Calculated properties

CH₃C(CH₂)OH(ads) on RhAl(110) with Al/Rh termination was studied in rev-vdW-DF2, where its nearest-neighbour C_ads–Rh_surf distance equals 2.21 angstrom, its nearest-neighbour O_ads–Al_surf distance equals 2.10 angstrom, its maximum C–C bond distance in the adsorbate equals 1.51 angstrom and its C–O bond length in the adsorbate equals 1.46 angstrom.